{"compound": "Fe3CoAl4", "space_group": "P4/mmm", "system": "(104) surface", "method": "RPBE", "ΔE_O (RPBE) [eV]": -1.11, "ΔE_C (RPBE) [eV]": 1.57, "ΔE_C* − ΔE_O* (RPBE) [eV]": 2.68}
{"compound": "Zr2NbC3", "space_group": "Fddd, #70", "method": "DFT (r2SCAN)", "volume [Å³/atom]": 12.4}
{"compound": "KS9", "space_group": "C2, #5", "method": "r²SCAN+rVV10", "ρ [g/cc]": 1.94, "energy relative to the most stable decomposition products [meV per atom]": 35, "cohesive energy [eV atom⁻¹]": 3.08}
{"compound": "Sr2Cu2Al", "space_group": "Immm", "system": "(100) surface", "method": "DFT (r2SCAN)", "work function φ [eV]": 2.18}
{"compound": "In2BiSb", "space_group": "I-42d", "method": "r²SCAN+rVV10", "modulus of rigidity [GPa]": 19, "Young's modulus (Y) [GPa]": 51}
{"compound": "ThPt2As", "space_group": "Pnma, #62", "method": "DFT (r2SCAN)", "ρ [g/cc]": 13.68, "energy relative to the most stable decomposition products [meV per atom]": 158, "cohesive energy [eV atom⁻¹]": 6.06, "D(E_F) [per eV per atom]": 0.49}
{"compound": "Ta3Re2C", "space_group": "P4132, #213", "method": "DFT (r2SCAN)", "ρ [g/cc]": 17.34, "energy relative to the most stable decomposition products [meV per atom]": 221, "cohesive energy [eV atom⁻¹]": 8.11, "D(E_F) [per eV per atom]": 0.86}
{"compound": "Cs3LiCuCl5", "space_group": "Pnma, #62", "method": "r²SCAN+rVV10", "K_0 [GPa]": 16}